DFT results

[r2SCAN] Mg3TiRh4 (#166): density of electronic states g(E) within roughly 0.4 eV on either side of the Fermi level = 0.380 states/eV per atom
[r2SCAN] TiTaRuAl5 (P4/mmm): density of electronic states g(E) within roughly 0.4 eV on either side of the Fermi level = 0.593 states/eV per atom
[MS-B86bl] Hf2AgZn2 (#127), neutral N interstitial, 30-atom cell: density of electronic states g(E) within roughly 0.4 eV on either side of the Fermi level = 0.535 states/eV per atom
[r2SCAN] PtNiRu2 (#99) (remark: doubtful): density of electronic states g(E) within roughly 0.4 eV on either side of the Fermi level = 1.149 states/eV per atom